At the PBE+D3(BJ) level, CuBiH₄ (space group Cmmm, No. 65) (external pressure of 3 GPa) shows a DOS near EF (about ±0.2 eV) of 0.233 states/eV per atom.
According to WC, TaO (space group Pm-3m) has a DOS near EF (about ±0.2 eV) of 0.300 states/eV per atom.
At the PBEsol level, MnVAs2Br2 (space group Pm) (at 1.5 GPa) shows a DOS near EF (about ±0.2 eV) of 0.547 states/eV per atom, a spin polarization near the Fermi level of -13.48 % and a maximum site-projected spin moment of 2.708 μB.
At the r2SCAN level, TaNb₂CN₂ (space group Imm2, No. 44) ((001) biaxial strain, ε = +3%) shows a DOS near EF (about ±0.2 eV) of 0.318 states/eV per atom, an energy relative to the unstrained structure of 31.91 meV/atom and an average in-plane stress (tensile positive) of 15.05 GPa.
At the r2SCAN level, HfTi₃Si₄ (space group Pmmm, No. 47) (external pressure of 7.5 GPa) shows a DOS near EF (about ±0.2 eV) of 0.454 states/eV per atom.
At the WC level, CuInO2 (space group P3m1) (on the lattice of CuGaO2) shows a DOS near EF (about ±0.2 eV) of 0.433 states/eV per atom and an average band velocity magnitude at EF of 2.167 10⁵ m/s.
According to LAK, GeZn2PSb (space group P4mm) has a DOS near EF (about ±0.2 eV) of 0.312 states/eV per atom.
According to PBEsol, a sheet of TaSnSe4 (+2% biaxial strain in its plane) has a DOS near EF (about ±0.2 eV) of 0.458 states/eV per atom.
At the PBEsol level, Fe₂Co₃Au₃ (space group Pmmm, No. 47) shows a DOS near EF (about ±0.2 eV) of 0.854 states/eV per atom, a spin polarization near the Fermi level of -64.53 % and a maximum site-projected spin moment of 2.935 μB.
At the PBE level, HgSb₃ (space group Pm-3m, No. 221) (remark: doubtful) shows a DOS near EF (about ±0.2 eV) of 0.715 states/eV per atom and an average band velocity magnitude at EF of 5.447 10⁵ m/s.
At the LDA level, HfVN₂ (space group P-6m2, No. 187) shows a DOS near EF (about ±0.2 eV) of 0.403 states/eV per atom.
At the r2SCAN+rVV10 level, Ni₄GeSi₃ (space group Pm, No. 6) (+1.5% strain applied along the [001] axis) shows a DOS near EF (about ±0.2 eV) of 0.266 states/eV per atom.